Computed values

formula & case & theory & C 2p share of the extra electron's orbital in the relaxed anion [%] & Ni 3d share of the extra electron's orbital in the relaxed anion [%] & C 2s share of the extra electron's orbital in the relaxed anion [%] & H 1s share of the extra electron's orbital in the relaxed anion [%] & root-mean-square radius of the extra electron's orbital in the relaxed anion [Å] \\
\hline
gaseous NiMe2(cod) & name: (1,5-cyclooctadiene)dimethylnickel & ωB97M-V//ωB97X-D3(BJ) & 66 & 19 & 6 & 5 & 2.1 \\